DFT results

RPBE+D3 predicts that wurtzite AlSb in P63mc (-1.5% uniaxial strain along [0001]) has a strain energy E_s of 2.357 meV/atom and a stress along the uniaxial loading direction (positive for tension) of -1.599 GPa.

r²SCAN predicts that Pb4Nb2O9 in P-3m1 has a lattice constant a of 5.829 angstrom, a c of 8.124 angstrom, a mass density of 8.049 g/cm³, a mean NN distance of 2.118 angstrom, a d_min(Nb–first shell) of 1.852 angstrom and a first-shell Nb bond distance (max.) of 1.852 angstrom.

HSE03 gives InAl5N5P in P3m1 (lattice fixed to that of GaAl5N5P) a calculated electronic band gap of 0.0 eV.

MACE-MPA-0 (machine-learned potential) gives Y2Zr3Al3 in Amm2 (+2% biaxial strain in the (010) plane) (remark: doubtful: it relaxed to a cell whose proportions differ from the given one's by over 8%) an average volume per atom of 22 Å^3/atom.

GGA-PBE predicts that zircon-type BiVO4 (+2.4% (001) biaxial strain, out-of-plane dimension fixed) has a mean NN distance of 1.865 angstrom, a d_min(Bi–first shell) of 2.496 angstrom and a first-shell Bi bond distance (max.) of 2.522 angstrom.

GGA-PBEsol predicts that Sc2InGaAl2N6 in C2 (at 8 GPa) has a calculated electronic band gap of 1.8 eV.

GGA-PBE predicts that Hf3ZrN4 in Cmmm ((001) in-plane biaxial strain of +1%) has a first-shell N bond distance (max.) of 2.333 angstrom and a lattice strain Δd/d_0 of the (001) planes of -0.684 %.

DFT-LDA predicts that Cu2In2HfSnO8 in Imm2 (remark: doubtful: it includes the strain energy of another functional's geometry) has an E_f of -1.9 eV atom⁻¹.

PW91 gives SrCaZrTiO6 in F-43m a calculated electronic band gap of 2.5 eV.

GGA-PBEsol gives Ga3NP2 in P3m1 (remark: without LO-TO splitting) a highest optical phonon frequency at Γ of 570 1/cm.

GGA-PBEsol gives TlAlAs2 in P4/mmm (at 3 gigapascals) an average volume per atom of 20 Å^3/atom.

MACE-MPA-0 (machine-learned potential) gives Ti8Si5Ge3 in Pm (uniaxial strain ε = +1% along [010]) an average volume per atom of 15 Å^3/atom.